Simulation summary

| crystal | system | theory | remark | initial-state O 1s binding-energy shift (relative to its element's mean in the defect-free film) [eV] | initial-state O 1s binding-energy shift (relative to the same atom without the defect) [eV] |
|---|---|---|---|---|---|
| InGaZnO₄ (amorphous, low density, 4.75 g/cm³) | O atom (bonded to 1 In, 1 Ga and 1 Zn; 3.21 Å from the defect) at an O vacancy (charge +2; the missing O was bonded to 3 In and 1 Ga; nearest metals In at 2.4 Å, In at 2.6 Å, Ga at 2.7 Å, In at 3.0 Å and Zn at 3.6 Å) | r²SCAN | not checked against measurements; a learned potential made the glass; the structure isn't a minimum in HSE06; includes a lasting rearrangement of the glass; without the cell's charged background, about 0.2 eV higher per unit of positive charge; with the core hole its sign may differ | 0.05 | 0.16 |